First-principles data

When a (101)-oriented surface of tetragonal ZnPt$_{5}$Rh$_{4}$ (P4/mmm, tetragonal) (5.4 Å film) is calculated with MACE-MPA-0 (machine-learned potential), the surface energy γ is 1.8 J m-2.

We ran r2SCAN+SOC on a (11$\bar{2}$0)-oriented surface of rhombohedral Sn$_{6}$AuPd$_{3}$ (R$\bar{3}$m, rhombohedral) (8.8 Å film) (remark: doubtful: it includes the strain energy of another functional's geometry) and found that its surface energy γ is 0.7 J m-2.

We ran r2SCAN+D3(BJ) on a (010)-oriented surface of orthorhombic Bi$_{3}$PtBa (Pmn2$_{1}$, orthorhombic) (19.6 Å film) and found that its surface energy γ is 0.5 J m-2.

We ran SevenNet-l3i5 (machine-learned potential) on a (010)-oriented surface of orthorhombic AlCo$_{2}$Zr$_{2}$ (Immm, orthorhombic) (10.4 Å film) and found that its surface energy γ is 2.0 J m-2.

When a (11$\bar{2}$0)-oriented surface of hexagonal ordered Mg$_{2}$IrGe$_{0.5}$Si$_{0.5}$ (P$\bar{6}$m2, hexagonal) (8.4 Å film) is calculated with DFT (PBEsol), the surface energy γ is 1.4 J m-2.

When a (001)-oriented surface of tetragonal SnLa$_{2}$O (P4/nmm, tetragonal) (9.2 Å film) is calculated with r2SCAN meta-GGA, the surface energy γ is 0.5 J m-2.

We ran WC on a (110)-oriented surface of monoclinic AlSc$_{2}$Y$_{2}$N$_{5}$ (C2/m, monoclinic) (12.1 Å film) (remark: doubtful: it includes the strain energy of another functional's geometry) and found that its surface energy γ is 2.4 J m-2.

When the (110) surface of TiNi2Cu (P4/mmm) (10.7 Å film) is calculated with vdW-DF3-opt1 (remark: doubtful: it includes the strain energy of another functional's geometry), the surface energy γ is 2.0 J m-2.